Computed values

MS2 gives BaZn2AgGe (No. 107) a D(E) averaged from about 0.2 eV below to about 0.2 eV above E_F of 0.392 states/eV per atom. r²SCAN+SOC predicts that Ru2Cu (No. 139) has a D(E) averaged from about 0.2 eV below to about 0.2 eV above E_F of 0.710 states/eV per atom and a mean Fermi speed of 5.119 10⁵ m/s.